formula  functional  remark  thermodynamic threshold (T = 0 K) [eV]
gas-phase ion-pair formation e⁻ + Al(iPr)3 → Al(iPr)2⁺ + iPr⁻ + e⁻  CCSD(T)//ωB97X-D3(BJ)  not checked against measurements  9.26